Calculations on a neutral vacancy on the Zn sublattice (VZn) (site 1 of 2) in ordered Cd0.5Zn0.5O (#156) (32-atom supercell, referenced to the pure elements) with PBEsol yield a formation energy of 5.66 eV.
With PET-MAD-S 1.6 (machine-learned potential), we obtain for TaWC (#156) (remark: without LO-TO splitting) a highest zone-center phonon of 643 cm-1.
With PBE, we obtain for the (110) face of HfZr2CN2 (#107) (6.9 Å thin film) a surface energy of 1.44 J/m2.
With r²SCAN, we obtain for the (100) face of ordered Ga0.2Al0.8As (#82) (4.5 Å thin film) an ionization potential of 4.79 eV.
Calculations on a sheet of Al4InGaSe6 with PBEsol (remark: doubtful: it includes the strain energy of another functional's geometry) yield an energy of mixing from In5GaSe6 and Al5GaSe6 as such sheets of -6.481 meV/atom.
Calculations on SiGeO4 (P21) with PBEsol yield a calculated band gap of 4.23 eV.
With WC, we obtain for TiSi (titanium monosilicide) (#65) a formation energy of -0.60 eV/atom. Experiment gives TiSi (orthorhombic, Pnma) a formation enthalpy of -39.2 kcal/mol.
With PBEsol+D3(BJ), we obtain for Zn substituting for Ga (next to 1 As and 3 Sb) in InGa2SbAs2 (P3m1) (1 in 8) (remark: doubtful: it includes the strain energy of another functional's geometry) a substitution energy of 0.46 eV.